First-principles data

binary-encounter-Bethe (BEB) theory on Hartree-Fock orbitals with an ωB97M-V threshold gives gaseous AlCl(NEt2) (name: chloro(diethylamido)aluminium) (remark: not checked against measurements) a peak total electron-impact ionisation cross-section of 18.8 Å² and an electron energy at the ionization cross section maximum of 71 eV.
binary-encounter-Bethe (BEB) theory on Hartree-Fock orbitals with an ωB97M-V threshold predicts that gaseous SiBr (name: bromosilylidyne radical) (remark: not checked against measurements) has a peak total electron-impact ionisation cross-section of 8.18 Å² and an electron energy at the ionization cross section maximum of 54 eV.
binary-encounter-Bethe (BEB) theory on Hartree-Fock orbitals with an ωB97M-V threshold predicts that gaseous InMe(OMe)2 (name: dimethoxo(methyl)indium) (remark: not checked against measurements) has a peak total electron-impact ionisation cross-section of 15.5 Å² and an electron energy at the ionization cross section maximum of 84 eV.
binary-encounter-Bethe (BEB) theory on Hartree-Fock orbitals with an ωB97M-V threshold predicts that gaseous AlF3(CO) (name: carbonyltrifluoroaluminium) (remark: not checked against measurements; its ionization threshold is unsure) has a peak total electron-impact ionisation cross-section of 7.18 Å² and an electron energy at the ionization cross section maximum of 114 eV.
binary-encounter-Bethe (BEB) theory on Hartree-Fock orbitals with an ωB97M-V threshold gives gaseous Sr(allyl)2 (name: bis(allyl)strontium) (remark: not checked against measurements) a peak total electron-impact ionisation cross-section of 19.6 Å² and an electron energy at the ionization cross section maximum of 64 eV.
binary-encounter-Bethe (BEB) theory on Hartree-Fock orbitals with an ωB97M-V threshold gives gaseous TaF5(NHMe2) (name: (dimethylamine)pentafluorotantalum) (remark: not checked against measurements; Hartree-Fock's electronic state may differ from DFT's) a peak total electron-impact ionisation cross-section of 14.6 Å² and an electron energy at the ionization cross section maximum of 106 eV.
binary-encounter-Bethe (BEB) theory on Hartree-Fock orbitals with an ωB97M-V threshold predicts that gaseous IrH(PF3) (name: hydrido(trifluorophosphine)iridium) (remark: not checked against measurements; Hartree-Fock's electronic state may differ from DFT's) has a peak total electron-impact ionisation cross-section of 12.1 Å² and an electron energy at the ionization cross section maximum of 88 eV.
binary-encounter-Bethe (BEB) theory on Hartree-Fock orbitals with an ωB97M-V threshold gives gaseous Si(NMe2)(OEt) (name: (dimethylamido)(ethoxo)silicon) (remark: not checked against measurements) a peak total electron-impact ionisation cross-section of 17.5 Å² and an electron energy at the ionization cross section maximum of 76 eV.
binary-encounter-Bethe (BEB) theory on Hartree-Fock orbitals with an ωB97M-V threshold predicts that gaseous CF2I2 (name: difluorodiiodomethane) (remark: not checked against measurements) has a peak total electron-impact ionisation cross-section of 12.6 Å² and an electron energy at the ionization cross section maximum of 68 eV.
binary-encounter-Bethe (BEB) theory on Hartree-Fock orbitals with an ωB97M-V threshold predicts that gaseous GaH3(NH3) (name: amminetrihydridogallium) (remark: not checked against measurements) has a peak total electron-impact ionisation cross-section of 7.52 Å² and an electron energy at the ionization cross section maximum of 70 eV.
binary-encounter-Bethe (BEB) theory on Hartree-Fock orbitals with an ωB97M-V threshold gives gaseous WO2I2 (name: diiododioxotungsten) (remark: not checked against measurements; Hartree-Fock's electronic state may differ from DFT's) a peak total electron-impact ionisation cross-section of 15.1 Å² and an electron energy at the ionization cross section maximum of 70 eV.
binary-encounter-Bethe (BEB) theory on Hartree-Fock orbitals with an ωB97M-V threshold predicts that gaseous MoO2HCl (name: chlorohydridodioxomolybdenum) (remark: not checked against measurements; Hartree-Fock's electronic state may differ from DFT's) has a peak total electron-impact ionisation cross-section of 9.44 Å² and an electron energy at the ionization cross section maximum of 86 eV.